First-principles data

| Formula | Case | Functional | Remark | ΔBE(O 1s) relative to the O mean in the defect-free film [eV] |
|---|---|---|---|---|
| amorphous InGaZnO4 (cooled at 3 K/ps) | O atom (neighbours Ga at 1.83 Å (which has 4 O), Zn at 1.89 Å (4 O), Ga at 2.00 Å (4 O), In at 2.65 Å (6 O); 2.06 Å from the defect) at an O vacancy (charge +2; the missing O was bonded to 2 Ga and 1 Zn; nearest metals Ga at 1.9 Å, Zn at 1.9 Å, Ga at 2.0 Å, Zn at 3.2 Å and Zn at 3.3 Å) | HSE06 ΔSCF on r²SCAN geometries | not checked against measurements; a learned potential made the glass; without the cell's charged background, about 0.2 eV higher per unit of positive charge | 0.61 |